Computed values

RPBE on r2SCAN geometries run on trigonal Ta2C [P-3m1], solute Sn atoms, rich limits from the elemental reference phases or the onset of spontaneous vacancy formation, neglecting secondary compound phases (remark: the same calculation in r2SCAN missed its lab check) finished: equilibrium activation energy Q for diffusion via Ta vacancies in the Ta-rich limit, measured from its lowest-energy site = 8.11 eV, C-rich equilibrium activation enthalpy of diffusion via V_Ta, with its most stable site as the zero of energy = 7.11 eV
PBEsol on r2SCAN geometries run on hexagonal TaN [P-62m], solute Ag atoms, rich limits from the elemental reference phases or the onset of spontaneous vacancy formation, neglecting secondary compound phases (remark: the same calculation in r2SCAN missed its lab check; may not be converged with the cell's size; this route is in doubt) finished: equilibrium activation energy Q for diffusion via Ta vacancies in the Ta-rich limit, measured from its lowest-energy site = 7.13 eV, N-rich equilibrium activation enthalpy of diffusion via V_Ta, with its most stable site as the zero of energy = 4.44 eV